First-principles data

PBEsol on HSE06 geometries gives a carbon-on-oxygen substitution adjacent to a magnesium-on-hafnium substitution (C_O–Mg_Hf) in monoclinic HfO2 (charge -1, spin 1/2, on the O site with 3 Hf at a mean 2.08 Å, about C1 symmetry, nucleus: Hf with 7 O at 2.03 to 2.23 Å, 3.08 Å from the atom with the most spin) (remark: this charge is never the stable one; the isotropic part lacks core polarization) a Hf-177 isotropic HFCC of 36.4 MHz and a ¹⁷⁷Hf dipolar HFC A_dip (A∥ = A_iso + 2A_dip) of 2.09 MHz.